Calculated properties

r²SCAN+rVV10 predicts that a-Ag–Sb–Se–S (20 at.% Ag, 23 at.% Sb, 7 at.% Se and 50 at.% S) (remark: a learned potential made the glass; this method failed its lab check; its conductivities tend to be low) has a vibrational thermal conductivity at 100 K in the Allen–Feldman model of 0.182 W m⁻¹ K⁻¹, a vibrational thermal conductivity at 150 K in the Allen–Feldman model of 0.200 W m⁻¹ K⁻¹, a vibrational thermal conductivity at 200 K in the Allen–Feldman model of 0.208 W m⁻¹ K⁻¹, a vibrational thermal conductivity at 250 K in the Allen–Feldman model of 0.213 W m⁻¹ K⁻¹, a vibrational thermal conductivity at 400 K in the Allen–Feldman model of 0.218 W m⁻¹ K⁻¹ and a vibrational thermal conductivity at 500 K in the Allen–Feldman model of 0.220 W m⁻¹ K⁻¹.

r²SCAN+rVV10 predicts that amorphous Zn64Ge30In6 oxide (remark: a learned potential made the glass; this method failed its lab check; its conductivities tend to be low) has a vibrational thermal conductivity at 600 K in the Allen–Feldman model of 0.825 W m⁻¹ K⁻¹.

r²SCAN+rVV10 predicts that an amorphous solid of 35.0% As, 65.0% Se by atoms (remark: a learned potential made the glass; this method failed its lab check; its conductivities tend to be low) has a vibrational thermal conductivity at 600 K in the Allen–Feldman model of 0.158 W m⁻¹ K⁻¹.

r²SCAN+rVV10 gives a-AlZnPO$_{x}$ (Al:Zn:P = 60:27:13) (remark: a learned potential made the glass; this method failed its lab check; its conductivities tend to be low) a vibrational thermal conductivity at 100 K in the Allen–Feldman model of 0.439 W m⁻¹ K⁻¹, a vibrational thermal conductivity at 150 K in the Allen–Feldman model of 0.631 W m⁻¹ K⁻¹, a vibrational thermal conductivity at 200 K in the Allen–Feldman model of 0.772 W m⁻¹ K⁻¹, a vibrational thermal conductivity at 250 K in the Allen–Feldman model of 0.874 W m⁻¹ K⁻¹, a vibrational thermal conductivity at 400 K in the Allen–Feldman model of 1.04 W m⁻¹ K⁻¹ and a vibrational thermal conductivity at 500 K in the Allen–Feldman model of 1.10 W m⁻¹ K⁻¹.

r²SCAN+rVV10 gives a-NbLaSiO$_{x}$ (Nb:La:Si = 73:20:7) (remark: a learned potential made the glass; this method failed its lab check; its conductivities tend to be low) a vibrational thermal conductivity at 100 K in the Allen–Feldman model of 0.392 W m⁻¹ K⁻¹, a vibrational thermal conductivity at 150 K in the Allen–Feldman model of 0.524 W m⁻¹ K⁻¹, a vibrational thermal conductivity at 200 K in the Allen–Feldman model of 0.616 W m⁻¹ K⁻¹, a vibrational thermal conductivity at 250 K in the Allen–Feldman model of 0.683 W m⁻¹ K⁻¹, a vibrational thermal conductivity at 400 K in the Allen–Feldman model of 0.796 W m⁻¹ K⁻¹ and a vibrational thermal conductivity at 500 K in the Allen–Feldman model of 0.833 W m⁻¹ K⁻¹.

r²SCAN+rVV10 gives a-AlSiLaO$_{x}$ (Al:Si:La = 59:22:19) (remark: a learned potential made the glass; this method failed its lab check; its conductivities tend to be low) a vibrational thermal conductivity at 100 K in the Allen–Feldman model of 0.419 W m⁻¹ K⁻¹, a vibrational thermal conductivity at 150 K in the Allen–Feldman model of 0.607 W m⁻¹ K⁻¹, a vibrational thermal conductivity at 200 K in the Allen–Feldman model of 0.744 W m⁻¹ K⁻¹, a vibrational thermal conductivity at 250 K in the Allen–Feldman model of 0.842 W m⁻¹ K⁻¹, a vibrational thermal conductivity at 400 K in the Allen–Feldman model of 1.01 W m⁻¹ K⁻¹ and a vibrational thermal conductivity at 500 K in the Allen–Feldman model of 1.06 W m⁻¹ K⁻¹.

r²SCAN+rVV10 predicts that amorphous Zn55In24Ga21 oxide (remark: a learned potential made the glass; this method failed its lab check; its conductivities tend to be low) has a vibrational thermal conductivity at 100 K in the Allen–Feldman model of 0.450 W m⁻¹ K⁻¹, a vibrational thermal conductivity at 150 K in the Allen–Feldman model of 0.573 W m⁻¹ K⁻¹, a vibrational thermal conductivity at 200 K in the Allen–Feldman model of 0.654 W m⁻¹ K⁻¹, a vibrational thermal conductivity at 250 K in the Allen–Feldman model of 0.709 W m⁻¹ K⁻¹, a vibrational thermal conductivity at 400 K in the Allen–Feldman model of 0.791 W m⁻¹ K⁻¹ and a vibrational thermal conductivity at 500 K in the Allen–Feldman model of 0.816 W m⁻¹ K⁻¹.

r²SCAN+rVV10 predicts that a-TiSiNbO$_{x}$ (Ti:Si:Nb = 37:33:30) (remark: a learned potential made the glass; this method failed its lab check; its conductivities tend to be low) has a vibrational thermal conductivity at 100 K in the Allen–Feldman model of 0.422 W m⁻¹ K⁻¹, a vibrational thermal conductivity at 150 K in the Allen–Feldman model of 0.584 W m⁻¹ K⁻¹, a vibrational thermal conductivity at 200 K in the Allen–Feldman model of 0.700 W m⁻¹ K⁻¹, a vibrational thermal conductivity at 250 K in the Allen–Feldman model of 0.784 W m⁻¹ K⁻¹, a vibrational thermal conductivity at 400 K in the Allen–Feldman model of 0.934 W m⁻¹ K⁻¹ and a vibrational thermal conductivity at 500 K in the Allen–Feldman model of 0.987 W m⁻¹ K⁻¹.

r²SCAN+rVV10 gives amorphous P10As5Te50S35 (remark: a learned potential made the glass; this method failed its lab check; its conductivities tend to be low) a vibrational thermal conductivity at 600 K in the Allen–Feldman model of 0.137 W m⁻¹ K⁻¹.

r²SCAN+rVV10 predicts that a-NbTaTiTeO$_{x}$ (Nb:Ta:Ti:Te = 51:17:12:20) (remark: a learned potential made the glass; this method failed its lab check; its conductivities tend to be low) has a vibrational thermal conductivity at 600 K in the Allen–Feldman model of 0.832 W m⁻¹ K⁻¹.

r²SCAN+rVV10 predicts that a-Ge–Sb–Te–Se (24 at.% Ge, 28 at.% Sb, 23 at.% Te and 25 at.% Se) (remark: a learned potential made the glass; this method failed its lab check; its conductivities tend to be low) has a vibrational thermal conductivity at 600 K in the Allen–Feldman model of 0.159 W m⁻¹ K⁻¹.

r²SCAN+rVV10 gives a-ZnSnHfO$_{x}$ (Zn:Sn:Hf = 43:40:17) (remark: a learned potential made the glass; this method failed its lab check; its conductivities tend to be low) a vibrational thermal conductivity at 600 K in the Allen–Feldman model of 0.925 W m⁻¹ K⁻¹.

r²SCAN+rVV10 gives amorphous Ge50Si8Se42 (remark: a learned potential made the glass; this method failed its lab check; its conductivities tend to be low) a vibrational thermal conductivity at 600 K in the Allen–Feldman model of 0.227 W m⁻¹ K⁻¹.

r²SCAN+rVV10 predicts that a-TiBaNbO$_{x}$ (Ti:Ba:Nb = 38:31:31) (remark: a learned potential made the glass; this method failed its lab check; its conductivities tend to be low) has a vibrational thermal conductivity at 600 K in the Allen–Feldman model of 0.704 W m⁻¹ K⁻¹.

r²SCAN+rVV10 predicts that a-AlTiHfO$_{x}$ (Al:Ti:Hf = 65:19:16) (remark: a learned potential made the glass; this method failed its lab check; its conductivities tend to be low) has a vibrational thermal conductivity at 100 K in the Allen–Feldman model of 0.429 W m⁻¹ K⁻¹, a vibrational thermal conductivity at 150 K in the Allen–Feldman model of 0.682 W m⁻¹ K⁻¹, a vibrational thermal conductivity at 200 K in the Allen–Feldman model of 0.884 W m⁻¹ K⁻¹, a vibrational thermal conductivity at 250 K in the Allen–Feldman model of 1.04 W m⁻¹ K⁻¹, a vibrational thermal conductivity at 400 K in the Allen–Feldman model of 1.29 W m⁻¹ K⁻¹ and a vibrational thermal conductivity at 500 K in the Allen–Feldman model of 1.38 W m⁻¹ K⁻¹.

r²SCAN+rVV10 gives amorphous Al65Hf19La16 oxide (remark: a learned potential made the glass; this method failed its lab check; its conductivities tend to be low) a vibrational thermal conductivity at 600 K in the Allen–Feldman model of 1.12 W m⁻¹ K⁻¹.